Simulation summary

According to AM05, SrPtSb (P-6m2, No. 187) (remark: doubtful) has a density of states within about 0.4 eV of the Fermi level of 0.476 states/eV per atom.

At the N12 level, the Zn_Cu defect in orthorhombic copper metagermanate (1 of 6 replaced) (remark: not the ground state; doubtful: it includes the strain energy of another functional's geometry) shows a substitution energy of -1.9 eV.